## rhombohedral KNaSb2O6 (R3, #146)
DFT (PBE) results
remark: doubtful
m_h* (harmonic average over directions): 5.021 m0

## monoclinic In2O3 (diindium trioxide) (C2/m, #12), (001) slab, 6.6 Å thick film
DFT (PBEsol) results
ionization potential: 6.70 eV
measured: In2O3 (Ia-3): ionisation energy = 8.15 eV

## trigonal HfSTe (P3m1, #156), 2D form, 1 ML
PBE+D3(BJ) results
remark: doubtful
workfunction: 4.70 eV

## Al3BAs4 (P-43m)
DFT (PBEsol) results
calculated bandgap energy: 0.53 eV

## 1T-vanadium(IV) sulfide, Te_S, 1 out of 18
r2SCAN+D3(BJ) results
unit-cell edge length a: 3.202 Å
unit-cell edge length c: 5.874 Å
avg. dopant–NN distance (3 neighbors): 2.697 Å
change in average atomic volume: 3.005 %

## monoclinic LaYSc2O6 (lanthanum yttrium scandium oxide) (Cm, #8)
MACE-MPA-0 (machine-learned potential) results
ΔH_f: -3.59 eV atom⁻¹

## wurtzite aluminium arsenide (P6_3mc, #186), (10-10) slab, 17.4 Å thick film
WC results
calculated direct gap E_g,dir: 1.591 eV
measured: bulk AlAs (F-43m): smallest direct gap = 3.0 eV (298 K)

## tetragonal SrAu2O4 (strontium gold oxide) (I4_1/a, #88), neutral Au_i, 28-atom supercell, referenced to the pure elements
DFT (PBEsol) results
E_form: 4.90 eV

## monoclinic TiSnS4 (titanium tin sulfide) (P2/m, #10)
PBE+D3(BJ) results
avg. interlayer spacing: 5.581 Å

## trigonal ZrTi2N3 (zirconium titanium nitride) (P-3m1, #164), Mo_Ti, 1 out of 8
vdW-DF-cx results
DOS near E_F (about ±0.4 eV): 0.392 states/eV per atom

## cubic PbCl2 (plumbous chloride) (Fm-3m, #225)
hybrid DFT (HSE06) results
calculated bandgap energy: 4.34 eV
measured: PbCl2 (orthorhombic, Pnma): band gap = 4.88 eV (298 K)

## hexagonal Li3Bi (trilithium bismuthide) (P6_3/mmc, #194), neutral V_Li (11-fold site), Li-rich environment, 24 atoms per supercell
r2SCAN+D3(BJ) results
remark: doubtful: it includes the strain energy of another functional's geometry
E_form: 1.66 eV